DFT results

According to r²SCAN, Ac₂MnO₆Tc (Pmma) has a density of 8.69 g/cm³, an energy above competing phases of 31 meV/atom and a cohesive energy of 6.16 eV/atom.
According to GGA-PBE, CdIBr (P3m1) has a density of 4.62 g/cm³, an energy above competing phases of 26 meV/atom and a cohesive energy of 1.87 eV/atom.
Measurements on LiOH(H2O) (C2/m) find a density of 1.51 g/cm³ (293 K). According to r²SCAN+rVV10, LiOH·H2O (P1) has a density of 1.57 g/cm³, an energy above competing phases of 52 meV/atom and a cohesive energy of 3.72 eV/atom.
According to r²SCAN+D4, As₂F₄ (Pnnm) has a density of 3.76 g/cm³ and an energy above competing phases of 175 meV/atom.
At the r²SCAN+rVV10 level, RbCuHfTe3 (Cmcm) shows a density of 6.57 g/cm³, a cohesive energy of 4.10 eV/atom and a states at Fermi level of 0.027 per eV per atom.
At the GGA-PBE level, Cl₂ORu (Immm) shows a density of 3.55 g/cm³, an energy above competing phases of -64 meV/atom, a cohesive energy of 3.97 eV/atom and a states at Fermi level of 0.25 per eV per atom.
According to GGA-PBE, Br₄Cs₄ITl (C2/m) has a density of 3.95 g/cm³, an energy above competing phases of 20 meV/atom and a cohesive energy of 2.73 eV/atom.
At the r²SCAN+U level, Ag₄Cr₃K₂O₁₂ (Cmcm) shows a density of 4.59 g/cm³ and an energy above competing phases of 16 meV/atom.
At the GGA-PBE level, CrN₅TiV₃ (Imm2) shows a density of 6.16 g/cm³, an energy above competing phases of 30 meV/atom, a cohesive energy of 6.31 eV/atom and a states at Fermi level of 0.12 per eV per atom.
At the r²SCAN level, Au₂CsSb (R3̄m) shows a density of 6.15 g/cm³ and a cohesive energy of 2.86 eV/atom.
At the r²SCAN+rVV10 level, BaF₆Hf (P2₁2₁2) shows a density of 6.70 g/cm³ and a cohesive energy of 5.84 eV/atom.
According to r²SCAN, Co₃FeS₈ (R3̄) has a density of 4.40 g/cm³, an energy above competing phases of 429 meV/atom, a cohesive energy of 3.59 eV/atom and a states at Fermi level of 0.09 per eV per atom.
According to r²SCAN+U, O₉V₈ (P1̄) has a density of 5.26 g/cm³.
At the r²SCAN level, Co₅NiPt₂ (P4/mmm) shows a density of 12.76 g/cm³, an energy above competing phases of 34 meV/atom, a cohesive energy of 5.03 eV/atom and a states at Fermi level of 0.90 per eV per atom.
At the r²SCAN level, NaYRh6B4 (P6/mmm) shows a density of 8.34 g/cm³, a cohesive energy of 5.85 eV/atom and a states at Fermi level of 0.16 per eV per atom.
At the GGA-PBE level, BaO₄SiZn (P6₃) shows a density of 4.53 g/cm³, an energy above competing phases of 18 meV/atom and a cohesive energy of 5.40 eV/atom.
At the r²SCAN level, Pd5AgP (P4/mmm) shows a density of 10.42 g/cm³, an energy above competing phases of 0 meV/atom, a cohesive energy of 4.15 eV/atom and a states at Fermi level of 0.38 per eV per atom.
According to r²SCAN, Ag₂Ca₂La (P4/mbm) has a density of 4.91 g/cm³, a cohesive energy of 2.99 eV/atom and a states at Fermi level of 0.654 per eV per atom.
According to r²SCAN, C₂N₃V₅ (I4/mmm) has a density of 6.00 g/cm³, an energy above competing phases of 112 meV/atom, a cohesive energy of 6.24 eV/atom and a states at Fermi level of 0.46 per eV per atom.
In the lab, B3LaO6 (C2/c) shows a density of 4.2 g/cm³ (single crystal, X-ray density, X-ray diffraction). At the r²SCAN level, B₃LaO₆ (R3) shows a density of 5.08 g/cm³, an energy above competing phases of 25 meV/atom and a cohesive energy of 6.91 eV/atom.
At the r²SCAN level, GeLaPt₂Si (P4/nmm) shows a density of 11.09 g/cm³, an energy above competing phases of -1 meV/atom, a cohesive energy of 5.89 eV/atom and a states at Fermi level of 0.51 per eV per atom.
At the r²SCAN level, BiSm₂ (I4/mmm) shows a density of 9.15 g/cm³ and a states at Fermi level of 0.84 per eV per atom.
According to r²SCAN+U, MnV2O7 (C2/m) has a density of 2.40 g/cm³ and an energy above competing phases of 59 meV/atom.
At the r²SCAN level, Pr2MoC2 (P42/mnm) shows a density of 7.42 g/cm³, an energy above competing phases of -4 meV/atom and a states at Fermi level of 0.47 per eV per atom.
At the GGA-PBEsol level, Lu4Bi3 (I-43d) shows a density of 11.79 g/cm³ and a states at Fermi level of 1.03 per eV per atom.
At the r²SCAN+rVV10 level, S₃SeTi₂ (Pm) shows a density of 3.74 g/cm³, an energy above competing phases of 2 meV/atom and a cohesive energy of 5.09 eV/atom.
According to r²SCAN+rVV10, AuPtSe₃ (P2/m) has a density of 8.59 g/cm³, an energy above competing phases of 34 meV/atom, a cohesive energy of 3.88 eV/atom and a states at Fermi level of 0.02 per eV per atom.
In the lab, Al2N2O2Si (phase not stated) shows a density of 3.1 g/cm³. At the GGA-PBE level, Al₂N₂O₂Si (P2₁/m) shows a density of 2.97 g/cm³, an energy above competing phases of 45 meV/atom and a cohesive energy of 6.02 eV/atom.
According to GGA-PBE, CoHf₂O₅ (Cmcm) has a density of 7.58 g/cm³, an energy above competing phases of 121 meV/atom and a cohesive energy of 6.88 eV/atom.
According to r²SCAN, MoNiAs2 (P63/mmc) has a density of 8.34 g/cm³, an energy above competing phases of -15 meV/atom, a cohesive energy of 4.32 eV/atom and a states at Fermi level of 0.32 per eV per atom.
At the r²SCAN+rVV10 level, NaRbSe (P6₃/mmc) shows a density of 3.37 g/cm³ and a cohesive energy of 2.81 eV/atom.
At the r²SCAN level, Mo₈P₅ (Pm) shows a density of 8.24 g/cm³, an energy above competing phases of 31 meV/atom, a cohesive energy of 5.28 eV/atom and a states at Fermi level of 0.54 per eV per atom.